DFT results

1. zinc-blende phase of Al0.75Sc0.25N in which calcium substitutes for 2.08% of the cations and oxygen for 2.08% of the anions, no applied stress, one SQS realization with cell contents Al35Sc12CaN47O: r²SCAN+rVV10 Bader charge of Al (average) 2.48 e, Bader charge of Sc (average) 1.86 e, Bader charge of Ca (average) 1.42 e, Bader charge of N (average) -2.32 e, Bader charge of O (average) -1.65 e
2. Ca-Ti co-doped wurtzite Al0.67Sc0.33N with 8.33% Ca and 8.33% Ti on the cation sites, no applied stress, one SQS realization with cell contents Al24Sc16Ti4Ca4N48: r²SCAN+rVV10 Bader charge of Al (average) 2.49 e, Bader charge of Sc (average) 1.88 e, Bader charge of Ti (average) 2.02 e, Bader charge of Ca (average) 1.43 e, Bader charge of N (average) -2.16 e